Computed values

1. Ca2AuP in Fm-3m: SOGGA11 lowest optical phonon at the zone centre (negative if imaginary) 71.63 cm⁻¹